Calculated properties

BaRh5P2 (space group Immm), (121) surface by DFT (r2SCAN) => work function 3.77 eV
YPd6Cd5 (space group P2/m), (001) face by DFT (r2SCAN) => adsorption energy of whole H2S in r2SCAN -0.35 eV
TmMn4Al8 (space group I4/mmm) by DFT (r2SCAN) => density 5.05 g/cm³, energy above competing phases -11 meV/atom, states at Fermi level 0.28 per eV per atom
Ca5Ga2As6 (space group Pbam), (041) face by RPBE => adsorption energy of whole CO2 in RPBE -0.89 eV
ordered Ag2Te0.5Se0.5 (space group P2_1), (110) face by DFT (r2SCAN) (remark: perhaps lowered by a distortion) => surface energy 0.26 J/m2
Ti2VO6 (space group P4_2/mnm), (210) face by DFT (r2SCAN) (remark: may be polar) => surface energy 0.88 J/m2
HgGa4As4S (space group Cm) by r2SCAN+rVV10 => volume 23.0 Å³/atom
Li3CuO3 (space group P4_2/mnm) by r2SCAN+U => shear modulus 37 GPa, Young's modulus 98 GPa